{"compound": "W2IrPtNi2", "space_group": "P4mm", "method": "PET-OMat-S (machine-learned potential)", "volume [Å^3/atom]": 14}